compound, system, theory, remark, result
GaP (F-43m) with Tl on 3.12% of the Ga sites (7.7×10²⁰ cm⁻³), "periodic array of neutral dopants, at the undoped r2SCAN lattice, no spin-orbit coupling", TASK on r2SCAN geometries, not checked against measurements, L-valley offset from the conduction band edge in the undoped material 0.232 eV; shift of the L-point conduction band valley relative to E_C after doping -0.003 eV; position of the Γ conduction-band minimum relative to E_c before doping 0.797 eV; conduction valley shift (E_Γ − E_c)_doped − (E_Γ − E_c)_undoped -0.017 eV
crystalline GaAs (F-43m) containing 6.25 Sb_As impurities per hundred As sites (1.4×10²¹ cm⁻³), "periodic neutral impurities, r2SCAN lattice of the undoped host, spin-orbit coupling neglected", r²SCAN, not checked against measurements, L-valley offset from the conduction band edge in the undoped material 0.411 eV; shift of the L-point conduction band valley relative to E_C after doping -0.044 eV
bulk AlSb (F-43m) in which 3.12% of the antimony sites are occupied by germanium (impurity density 5.4×10²⁰ cm⁻³), "non-SOC calculation, ordered array of charge-neutral dopants, undoped r2SCAN+rVV10 cell parameters", TASK on r2SCAN geometries, not checked against measurements, L-valley offset from the conduction band edge in the undoped material 0.373 eV; shift of the L-point conduction band valley relative to E_C after doping -0.007 eV; position of the Γ conduction-band minimum relative to E_c before doping 0.956 eV; conduction valley shift (E_Γ − E_c)_doped − (E_Γ − E_c)_undoped -0.026 eV
bulk GaAs (F-43m) in which 1.56% of the gallium sites are occupied by thallium (impurity density 3.4×10²⁰ cm⁻³), "periodic neutral impurities, r2SCAN lattice of the undoped host, spin-orbit coupling neglected", LAK on r2SCAN geometries, not checked against measurements, L-valley offset from the conduction band edge in the undoped material 0.271 eV; shift of the L-point conduction band valley relative to E_C after doping 0.000 eV
GaSb (F-43m) with Hg on 3.12% of the Ga sites (5.5×10²⁰ cm⁻³), "periodic array of neutral dopants, at the undoped r2SCAN+rVV10 lattice, no spin-orbit coupling", LAK on r2SCAN geometries, not checked against measurements, "L-valley offset from the conduction band edge in the undoped material 0.126 eV; shift of the L-point conduction band valley relative to E_C after doping 0.004 eV; energy above the CBM of the electron valley 0.81 of the way from the zone center to X, without doping 0.455 eV; change in E_valley − E_c on doping for the conduction valley at k = 0.81 ΓX 0.011 eV"
ZnTe (F-43m) with N on 1.56% of the Te sites (2.8×10²⁰ cm⁻³), "periodic array of neutral dopants, at the undoped r2SCAN+rVV10 lattice, no spin-orbit coupling", LAK on r2SCAN geometries, not checked against measurements, L-valley offset from the conduction band edge in the undoped material 0.255 eV
bulk SiGe (F-43m) in which 1.56% of the germanium sites are occupied by oxygen (impurity density 3.7×10²⁰ cm⁻³), "ordered alloy, periodic array of neutral dopants, at the undoped r2SCAN lattice, site symmetry mm2, no spin-orbit coupling", LAK on r2SCAN geometries, not checked against measurements, L-valley offset from the conduction band edge in the undoped material 0.451 eV; shift of the L-point conduction band valley relative to E_C after doping 0.036 eV
crystalline ZnTe (F-43m) containing 6.25 In_Zn impurities per hundred Zn sites (1.1×10²¹ cm⁻³), "non-SOC calculation, ordered array of charge-neutral dopants, undoped r2SCAN+rVV10 cell parameters", LAK on r2SCAN geometries, not checked against measurements; its carriers are neither clearly free nor bound, L-valley offset from the conduction band edge in the undoped material 0.256 eV
GaP (F-43m) with Si on 1.56% of the P sites (3.9×10²⁰ cm⁻³), "periodic array of neutral dopants, at the undoped r2SCAN lattice, no spin-orbit coupling", LAK on r2SCAN geometries, not checked against measurements, L-valley offset from the conduction band edge in the undoped material 0.229 eV; shift of the L-point conduction band valley relative to E_C after doping 0.003 eV; position of the Γ conduction-band minimum relative to E_c before doping 0.660 eV; conduction valley shift (E_Γ − E_c)_doped − (E_Γ − E_c)_undoped 0.002 eV
bulk SiGe (F-43m) in which 1.56% of the silicon sites are occupied by sulfur (impurity density 3.7×10²⁰ cm⁻³), "ordered alloy, periodic dopants (q = 0, site sym. -43m), undoped r2SCAN cell, w/o SOC", HSE06 on r2SCAN geometries, "not checked against measurements; another form is close in energy, and other methods may prefer it; its carriers are neither clearly free nor bound", L-valley offset from the conduction band edge in the undoped material 0.427 eV
bulk GaP (F-43m) in which 1.56% of the phosphorus sites are occupied by carbon (impurity density 3.9×10²⁰ cm⁻³), "periodic neutral impurities, r2SCAN lattice of the undoped host, spin-orbit coupling neglected", TASK on r2SCAN geometries, not checked against measurements, L-valley offset from the conduction band edge in the undoped material 0.232 eV; shift of the L-point conduction band valley relative to E_C after doping -0.031 eV; position of the Γ conduction-band minimum relative to E_c before doping 0.797 eV; conduction valley shift (E_Γ − E_c)_doped − (E_Γ − E_c)_undoped -0.073 eV
bulk SiGe (F-43m) in which 3.12% of the silicon sites are occupied by oxygen (impurity density 7.3×10²⁰ cm⁻³), "ordered alloy, periodic dopants (q = 0, site sym. 3m), undoped r2SCAN cell, w/o SOC", r²SCAN, "not checked against measurements; another form is close in energy, and other methods may prefer it", L-valley offset from the conduction band edge in the undoped material 0.421 eV; shift of the L-point conduction band valley relative to E_C after doping -0.012 eV
bulk SiGe (F-43m) in which 1.56% of the silicon sites are occupied by oxygen (impurity density 3.7×10²⁰ cm⁻³), "ordered alloy, periodic dopants (q = 0, site sym. 3m), undoped r2SCAN cell, w/o SOC", TASK on r2SCAN geometries, "not checked against measurements; another form is close in energy, and other methods may prefer it", L-valley offset from the conduction band edge in the undoped material 0.541 eV; shift of the L-point conduction band valley relative to E_C after doping -0.007 eV